Formula; Space group; Case; Theory; Remark; Energy of substitution [eV]
ZrAuGa; No. 62; silicon dopant on a gallium site (SiGa), sublattice concentration 1/8; DFT-PBEsol; -; -0.29
CaIrO3-type magnesium metagermanate; -; platinum dopant on a germanium site (PtGe), sublattice concentration 1/6; vdW-DF-C09; doubtful: it includes the strain energy of another functional's geometry; 2.93
hafnium pentatelluride; No. 63; sodium dopant on a hafnium site (NaHf), sublattice concentration 1/6; r2SCAN+rVV10; -; 2.69
trivanadium tetrasulfide; No. 176; tungsten dopant on a vanadium site (W_V), sublattice concentration 1/12; PET-MAD-S 1.6 (machine-learned potential); -; 1.32
In2GaP3; No. 4; cadmium dopant on an indium site (CdIn) (site 2 of 2), sublattice concentration 1/8; PET-MAD-S 1.6 (machine-learned potential); -; 0.85
Mg2Cd3Se5; No. 119; iodine dopant on a selenium site (ISe) (site 1 of 3), sublattice concentration 1/25; DFT (LDA); doubtful: it includes the strain energy of another functional's geometry; 0.75
A15 Nb3Sn; Pm-3n; Sr substituting for Nb, 1 in 24; DFT-PBEsol; -; 2.84
Cd2GeAs4; No. 62; gold dopant on a cadmium site (AuCd), sublattice concentration 1/8; DFT-PBEsol; -; 0.38
CdHgZn2Te4; No. 8; bismuth dopant on a mercury site (BiHg), sublattice concentration 1/4; PET-OMAD-S (machine-learned potential); -; 0.83
SrPtIn; No. 157; cadmium dopant on an indium site (CdIn), sublattice concentration 1/9; DFT-r2SCAN; -; 0.33
Ga6PAs4Sb; No. 25; tellurium dopant on an arsenic site (TeAs) (site 3 of 4), sublattice concentration 1/8; PBEsol+D3(BJ); doubtful: it includes the strain energy of another functional's geometry; 0.96
WMoTe4; No. 187; iodine dopant on a tellurium site (ITe) (next to 3 Mo), sublattice concentration 1/16; rev-vdW-DF2; -; 0.63